Simulation summary

[GW (G0W0 from HSE06)] AlN [F-43m], -0.75% uniaxial strain along [111]: calculated electronic band gap = 5.3 eV; vs experiment: unstrained AlN (zincblende, F-43m): band gap = 5.34 eV
[DD-RSH-CAM] Rb2PdAsP [P21/m, #11], -2.4% isotropic strain within the (001) plane: calculated Eg^dir = 2.227 eV